transition-state theory on r2SCAN+rVV10 with PBEsol's prefactor gives a single Cu adatom at a B-type step on Cu(111) with Co in every other edge site (remark: this method missed its lab check on barriers; the added element's arrangement is assumed; the prefactor is assumed, and may be tenfold off) an exchange rate per path for step descent at 25 °C of 9.2e+10 s⁻¹.